Calculated properties

Within ωB97X-D3(BJ), gaseous P(vinyl)3 (name: trivinylphosphine) is found to have a P Hirshfeld charge of 0.13 e, a least positive Hirshfeld charge on one vinyl ligand of -0.06 e and a most positive Hirshfeld charge on one vinyl ligand of -0.02 e.
Within harmonic transition-state theory on optB88-vdW//rev-vdW-DF2, the elementary step *SiF + *H → *HF + *Si on the Si-terminated (011) surface of PtSi (b < a < c setting) (remark: the same calculation in rev-vdW-DF2 missed its lab check on barriers) is found to have a log10 of the forward rate constant in s⁻¹ at 200 °C, per site at unit coverages of -8.2, a log10 of the forward rate constant in s⁻¹ at 300 °C, per site at unit coverages of -4.5, a log10 of the forward rate constant in s⁻¹ at 400 °C, per site at unit coverages of -1.9 and a log10 kb (s⁻¹ per site, unit coverages) at 300 °C of 11.4.
Within PBEsol ΔSCF on HSE06 geometries, an O atom (bonded to 2 Si at 1.63 to 1.64 Å with an angle of 155°; 2.6 Å from the defect's centre; 5.4 Å into the amorphous SiO2 from the interface at the Si face (0001) of 4H-SiC) at an O vacancy (charge 0; 4.6 Å into the amorphous SiO2 from the interface at the Si face (0001) of 4H-SiC) in a stack of nitrided SiO₂ layer on the basal faces of 4H-SiC (remark: atoms' shifts narrowly missed their lab check; one small model of the interface) is found to have an O 1s BE shift (reference: mean peak position inside the amorphous SiO₂, defect absent) of -0.28 eV, an initial-state component of the O 1s binding-energy shift, referenced to the average peak position inside the pristine a-SiO₂ of -0.01 eV and a final-state contribution to the O 1s core-level shift relative to the mean line inside defect-free amorphous SiO₂ of -0.27 eV.
Within r²SCAN on r²SCAN+rVV10 geometries, a C atom (bonded to H and 2 C; C-C 1.39 to 1.40 Å) of intact adsorbed ZrCp(NMe2)3 on bare, unpassivated (0001) surface of the α polymorph of Al₂O₃ (coverage 0.73 × 10¹⁴ cm⁻²) (remark: partly dissociated, with a bond stretched by over 18%; at best metastable, as a reacted form is lower) is found to have a net Bader charge of the carbon atom in the ground state of -0.10 e, an atoms-in-molecules (AIM) charge on C with the core vacancy present and its charge counted of -1.23 e and a change in adsorbate Bader electron population from the ground state to the core-hole state (overestimates electron transfer) of 0.14.
Nb(CH3NCH2) adsorbed on Si-terminated NbSi2(10-12) was studied in optB88-vdW//rev-vdW-DF2 (remark: the same calculation in rev-vdW-DF2 missed its lab check), where its formation energy taking Nb(s), CH₄(g), NH₃(g) and H₂(g) as the reference states equals 1.25 eV.
Within LAK on r²SCAN geometries, an O atom (neighbours Zn at 2.00 Å (which has 4 O), Zn at 2.00 Å (4 O), Zn at 2.06 Å (4 O), In at 2.25 Å (5 O); 2.62 Å from the defect) at interstitial H (charge 0; as H on metal; nearest metals Zn at 1.8 Å, Zn at 1.9 Å, Zn at 2.9 Å, Zn at 2.9 Å and Ga at 3.2 Å) in amorphous indium gallium zinc oxide with an atomic ratio of In:Ga:Zn = 1:1:4 (remark: a learned potential made the glass; this form is never the stable one in HSE06) is found to have a spin-up minus spin-down s-electron count in the atomic PAW sphere of 0.003 electrons and a l = 1 projected spin population in the atom's PAW augmentation sphere of 0.051 electrons.
the decomposition of surface-bound C₂H₂ to 2 surface-bound CH fragments on aluminum/rhodium-terminated RhAl(110) was studied in rev-vdW-DF2, where its d(C–C) at the saddle point for the bond being cleaved equals 2.29 Å, its abs(ν_imag) at the TS, rigid slab equals 274 cm⁻¹, its net charge on the adsorbate at the saddle point (Bader partitioning) equals -1.72 e and its zero-point energy correction to the forward activation energy equals -0.10 eV.
Li on Zn's site in ZnInGaO4 (R3m) (ordered model, charge -1, no free-carrier scattering, 1e20 defects/cm³, averaged over directions) was studied in PBEsol (partly with r²SCAN force constants) + T-matrix and Boltzmann transport (remark: the same calculation in r2SCAN missed its lab check on dopants that give free carriers; the defect's scattering is probably a little low; the real, disordered material conducts heat much less well; probably a little high, from the phonon mesh), where its relative reduction in κph (300 K) equals 9.8 % and its increase in inverse thermal conductivity at 300 K equals 4.7 m K/kW.